DD-RSH-CAM predicts that AlPO4 (space group P-6m2) has a theoretical minimum direct energy gap less the fundamental gap with the dielectric-dependent range-separated hybrid DD-RSH-CAM of 1.02 eV. DD-RSH-CAM with spin-orbit coupling predicts that BaCl2 (space group R-3m) has a theoretical minimum direct energy gap less the fundamental gap with the dielectric-dependent range-separated hybrid DD-RSH-CAM of 0.00 eV.